First-principles data

At the rev-vdW-DF2 level, Nb-doped W(100) (one substitutional dopant, site 3.1 Å below the surface) shows a Nb height above the topmost atoms of the clean surface of -3.06 Å, an off-site relaxation distance of niobium of 0.01 Å, a Nb–W NN distance of 2.74 Å, a Bader charge on Nb of 0.72 e and a maximum displacement of the host atoms of 0.03 Å.